Pt3TeS2Se3 (P3m1), neutral selenium vacancy (site 3 of 3), 36 atoms per supercell, pure elements as reference
functional: HSE06+D3(BJ)
remark: doubtful: it includes the strain energy of another functional's geometry
formation energy: 2.60 eV

MoWSe4 (R3m), neutral tungsten antisite on the molybdenum site, 24 atoms per supercell, pure elements as reference
functional: optB86b-vdW
remark: doubtful: it includes the strain energy of another functional's geometry
formation energy: 0.39 eV